DFT results

amorphous phase of CaMgSi2O6, reaction Ca-O + H2 → Ca-H + H-O of one molecule with one Ca-O bond, at one 2.31 Å bond picked for a low transition state, with the attacked Ca bonded to 6 O, and the leaving O to 1 Si and 2 Ca at angles of 108° and 132° to the bond, with the molecule beside it, before it reacts / r2SCAN+rVV10 (remark: a learned potential made the glass) / Bader charge of the attacked Ca: 1.66 e / Bader charge of the leaving O: -1.56 e / Bader charge of the molecule's attacking H: -0.05 e / Bader charge of the transferred H: 0.02 e